Calculated properties

crystal	space group	system	method	remark	result	experiment
CsZnAs	P63/mmc, No. 194	-	WC	-	E_form -0.4 eV atom⁻¹	-
WPd2	Immm, No. 71	+2% biaxial strain parallel to (001)	HSE	-	density of electronic states g(E) within roughly 0.2 eV on either side of the Fermi level 0.426 states/eV per atom; mean carrier speed at the Fermi energy 6.662 10⁵ m/s; strain-induced change in total energy 18.54 meV atom⁻¹; half-trace of the in-plane stress tensor (compression negative) 9.725 GPa	-
ordered AlP0.6Sb0.4	R3m, No. 160	-	r²SCAN	-	atomic volume 24 Å^3/atom	-
K2CdSnS4	C2, No. 5	ε_[010] = +1.6%, uniaxial	r²SCAN	-	calculated band gap 2.4 eV	unstrained K2CdSnS4 (monoclinic): band gap = 2.2 eV
Sb3GaN2As2	Amm2, No. 38	constrained to the In3GaN2As2 lattice	vdW-DF2	-	density of electronic states g(E) within roughly 0.2 eV on either side of the Fermi level 0.475 states/eV per atom	-
Cd2TeSe	P-4m2	-	GGA-PBEsol	-	theoretical density 5.739 g/cm³; ⟨dNN⟩ 2.696 angstrom; mean bond length at the Te site for 4-fold coordination 2.793 angstrom; mean bond length at the Se site for 4-fold coordination 2.663 angstrom	-
ordered Mg0.75Hg0.25S0.5Se0.5	Pmm2, No. 25	-	PET-OMAD-S (machine-learned potential)	-	VRH shear modulus G 14.38 GPa; aggregate Young's modulus Y (VRH) 39.46 GPa; maximum zone-centre phonon frequency ω_max of the modelled cell 331.4 cm⁻¹; Poisson's ratio (Voigt–Reuss–Hill average) 0.372; aggregate compressional wave velocity VP 4.131 km/s; transverse elastic wave velocity in the polycrystal 1.865 km/s	-
beta-cobalt pyrophosphate	-	-	optB88-vdW+U+SOC	-	maximum spin magnetic moment on a single atom 2.759 μB; maximum absolute local orbital moment 0.182 μB	-
antifluorite lithium telluride	-	-	r2SCAN+D3(BJ)	without LO-TO splitting	maximum zone-center phonon frequency (no LO-TO splitting) 314 cm⁻¹	-
RbYTe2	R3m, No. 160	-	GGA-PBEsol	-	C33 56.01 GPa; C44 17.65 GPa; Poisson's ratio (Voigt–Reuss–Hill average) 0.262; aggregate compressional wave velocity VP 3.264 km/s; transverse elastic wave velocity in the polycrystal 1.854 km/s; Debye temperature from elastic wave velocities 185.8 K	-
In4SnO8	C2/m, No. 12	-	r²SCAN	-	wavenumber of the lowest-lying optical phonon at the Brillouin zone centre (negative if imaginary) 63.95 cm⁻¹; direction-averaged optical dielectric constant 4.043; zero-frequency electronic refractive index (directional average) 2.011	-
ScNb2Al4	I4/mmm	on the lattice of ScW2Al4	r²SCAN	-	ρ(300 K) 19 uOhm cm	-
MgSc2GeO6	R3, No. 146	-	GGA-PBEsol	-	VRH shear modulus G 84.26 GPa; aggregate Young's modulus Y (VRH) 216.3 GPa; C11 314.5 GPa; C12 147.4 GPa; C13 93.91 GPa	-
InGaAl3N5	Imm2	-	GGA-PBEsol	-	static dielectric constant 10	-
Co2TiSi2	I4/mmm, No. 139	-	r²SCAN	-	density of electronic states g(E) within roughly 0.2 eV on either side of the Fermi level 0.485 states/eV per atom	-
WFe3Si2	P4/mmm	+0.75% uniaxial strain along [100]	GGA-PBEsol	-	density of electronic states g(E) within roughly 0.2 eV on either side of the Fermi level 0.521 states/eV per atom; strain-induced change in total energy 0.779 meV atom⁻¹; tension-positive uniaxial stress 3.139 GPa	-
La2PtCu	Amm2, No. 38	-3.6% biaxial strain parallel to (100)	mBEEF	-	calculated band gap 0.0 eV	-
KNa2CuO2	I4/mmm, No. 139	-	AM05	-	calculated band gap 1.5 eV	-
ZnAl2SnP4	I-42m, No. 121	-	GGA-PBEsol	-	directional harmonic mean hole mass ⟨1/mh*⟩⁻¹ 0.250 m₀; VRH shear modulus G 42.88 GPa; aggregate Young's modulus Y (VRH) 109.2 GPa; C11 119.0 GPa; C12 61.49 GPa	-
TiTaGe	Pmmn	-	r²SCAN	-	E_form -0.5 eV atom⁻¹	-
ordered Ga0.2Al0.8P	I-4, No. 82	+0.8% biaxial strain parallel to (001)	GFN1-xTB (tight binding)	-	atomic volume 22 Å^3/atom	-
aluminum antimonate	P21/c, No. 14	-	GGA-PBEsol	-	wavenumber of the lowest-lying optical phonon at the Brillouin zone centre (negative if imaginary) 140.7 cm⁻¹; direction-averaged optical dielectric constant 4.076; zero-frequency electronic refractive index (directional average) 2.019	-
nickel germanide	P213, No. 198	-	GGA-PBEsol	-	density of electronic states g(E) within roughly 0.2 eV on either side of the Fermi level 0.428 states/eV per atom	-
Ta4WRu3	I4/mmm, No. 139	-	r²SCAN	-	E_form -0.3 eV atom⁻¹	-